r2SCAN gives the (511) surface of PtSiS [P213] (remark: may be polar) a surface energy σ of 1.58 J m⁻².
r2SCAN gives the (10-11) facet of C2 Mo1 N1 Ti2 [P63/mmc] a surface energy σ of 2.39 J m⁻².
r2SCAN gives the (103) facet of Ba2 Ga1 H2 Li1 P2 S1 Sr1 [Pmm2] (remark: may be polar) a surface energy σ of 0.56 J m⁻².
PBEsol gives the (110) facet of Ag1 Rh1 Y2 [Fm-3m] a surface energy σ of 1.13 J m⁻².